r²SCAN, against HSE06's band edges run on Cu2ZnSiTe2Se2 [C2], vanadium dopant on a Si site finished: acceptor ionization energy ΔEA from the valence band edge = 0.67 eV, energy separation between the deepest defect level and the nearest band edge = 0.67 eV
r²SCAN+rVV10, against HSE06's band edges run on AcH2I [P-3m1], N on H's site finished: acceptor ionization energy ΔEA from the valence band edge = 2.51 eV, energy separation between the deepest defect level and the nearest band edge = 1.01 eV
r²SCAN, against HSE06's band edges run on eulytine (Bi4Si3O12), interstitial Cu atom (Cu(i)) finished: acceptor ionization energy ΔEA from the valence band edge = 3.86 eV
r²SCAN+rVV10, against HSE06's band edges run on MgZn4Te5 [P3m1], As dopant on a Te site (As(Te)) finished: acceptor ionization energy ΔEA from the valence band edge = 0.60 eV, energy separation between the deepest defect level and the nearest band edge = 0.60 eV
r²SCAN, against HSE06's band edges run on w-AlN, Mg dopant on an Al site (Mg(Al)) finished: acceptor ionization energy ΔEA from the valence band edge = 1.00 eV, energy separation between the deepest defect level and the nearest band edge = 1.00 eV
r²SCAN, against HSE06's band edges run on GaGeO3 [P-31m], Ga on Ge's site finished: acceptor ionization energy ΔEA from the valence band edge = 1.27 eV, energy separation between the deepest defect level and the nearest band edge = 1.27 eV, peak emission energy Eem of the defect = 1.60 eV, classical energy barrier to non-radiative capture at the defect = 0.61 eV
r²SCAN, against HSE06's band edges run on CdGaON [Pca2_1], Na dopant on a Cd site (Na(Cd)) finished: acceptor ionization energy ΔEA from the valence band edge = 0.87 eV, energy separation between the deepest defect level and the nearest band edge = 0.78 eV, peak emission energy Eem of the defect = 0.27 eV, classical energy barrier to non-radiative capture at the defect = 0.04 eV
r²SCAN, against HSE06's band edges run on Ag2CuPS4 [I-4], interstitial N finished: acceptor ionization energy ΔEA from the valence band edge = 1.40 eV, energy separation between the deepest defect level and the nearest band edge = 0.93 eV
r²SCAN, against HSE06's band edges run on zinc-blende BeTe, Cu dopant on a Be site (Cu(Be)) finished: acceptor ionization energy ΔEA from the valence band edge = 0.38 eV, energy separation between the deepest defect level and the nearest band edge = 0.38 eV
a hydrogen-like model (on r²SCAN+rVV10's band mass) run on chalcopyrite MgGeSb2, Li dopant on a Mg site (Li(Mg)) (remark: a hydrogen-like estimate) finished: acceptor ionization energy ΔEA from the valence band edge = 0.02 eV, energy separation between the deepest defect level and the nearest band edge = 0.02 eV
a hydrogen-like model (on r²SCAN's band mass) run on AgCuHgSnTe4 [I-4], interstitial F atom (F(i)) (remark: a hydrogen-like estimate) finished: acceptor ionization energy ΔEA from the valence band edge = 0.05 eV, energy separation between the deepest defect level and the nearest band edge = 0.05 eV
r²SCAN+rVV10, against HSE06's band edges run on Ag2S3 [Fdd2], Ge dopant on a S site (Ge(S)) finished: acceptor ionization energy ΔEA from the valence band edge = 0.79 eV, energy separation between the deepest defect level and the nearest band edge = 0.79 eV, peak emission energy Eem of the defect = 0.71 eV, classical energy barrier to non-radiative capture at the defect = 0.63 eV